DFT results

Formula, System, Theory, Remark, Result
an O vacancy with added N near the interface of amorphous HfO2 on amorphous SiO2, 0.8 Å into the amorphous SiO2 from interface 1, HSE06 hybrid DFT, one site in one model; this method missed its lab check, "one third of the trace of the 14N hyperfine tensor A, atom with the most spin, charge state 0 26.0 MHz"
a Ga vacancy near the interface of pseudomorphic Al0.5Ga0.5N on GaN(0001), "4.2 Å into the GaN from interface 2, the N face, (000-1), of GaN against Al0.5Ga0.5N, at a site bonded to 4 N", HSE06 hybrid DFT, one site in one model; this method missed its lab check, "one third of the trace of the 14N hyperfine tensor A, atom with the most spin, charge state -1 18.8 MHz"
N replacing O near the interface of an amorphous Al₂O₃ layer on amorphous InGa₃Zn₂O₈, "mixed Al/Ga coordination (2 Al, 1 Ga), 1.8 Å inside a-Al₂O₃ from interface 1", HSE06 hybrid DFT, one site in one model; this method missed its lab check, "one third of the trace of the 14N hyperfine tensor A, atom with the most spin, charge state 0 27.1 MHz"
V_O–N complex near the a-SiO₂/a-InGaZnO₄ interface, distance from interface 1 into the amorphous SiO₂: 5.6 Å, HSE06 hybrid DFT, one site in one model; this method missed its lab check, "one third of the trace of the 14N hyperfine tensor A, atom with the most spin, charge state +2 40.1 MHz"
V_Ga near the Si₃N₄/Al₀.₂₅Ga₀.₇₅N interface on the polar faces of Al₀.₂₅Ga₀.₇₅N, "in Al₀.₂₅Ga₀.₇₅N, 3.9 Å from interface 2 (Al₀.₂₅Ga₀.₇₅N (0001̄), N face, against Si₃N₄), 4 N neighbours", HSE06 hybrid DFT, one site in one model; the defect moves or rebonds away from this site; this method missed its lab check, "one third of the trace of the 14N hyperfine tensor A, atom with the most spin, charge state +2 51.8 MHz"
N_O + H near the interface of amorphous Al₂O₃ on amorphous InGaZn₄O₇, distance from interface 1 into the amorphous InGaZn₄O₇: 2.2 Å, HSE06 hybrid DFT, one site in one model; the passivant doesn't stay bonded at the defect; this method missed its lab check, "one third of the trace of the 14N hyperfine tensor A, atom with the most spin, charge state +4 19.3 MHz"
N replacing O near the interface of an amorphous HfO₂ layer on amorphous InGaZn₄O₇, "distance to interface 2 = 1.9 Å, in a-InGaZn₄O₇, nearest neighbors 1 × Ga, 1 × In, 2 × Zn", HSE06 hybrid DFT, one site in one model; this method missed its lab check, "one third of the trace of the 14N hyperfine tensor A, atom with the most spin, charge state 0 30.7 MHz"
a Ga vacancy near the interface of SiO2 on the polar faces of Al0.25Ga0.75N, "3.9 Å into the Al0.25Ga0.75N from interface 2, the N face, (000-1), of Al0.25Ga0.75N against SiO2, at a site bonded to 4 N", HSE06 hybrid DFT, one site in one model; this method missed its lab check, "one third of the trace of the 14N hyperfine tensor A, atom with the most spin, charge state -2 36.8 MHz"
V_Al near the Al₂O₃/Al₀.₂₅Ga₀.₇₅N(0001) interface, "in Al₀.₂₅Ga₀.₇₅N, 3.4 Å from interface 1 (Al₀.₂₅Ga₀.₇₅N (0001), Ga face, against Al₂O₃), 4 N neighbours", HSE06 hybrid DFT, one site in one model; the defect moves or rebonds away from this site; this method missed its lab check, "one third of the trace of the 14N hyperfine tensor A, atom with the most spin, charge state +2 57.9 MHz"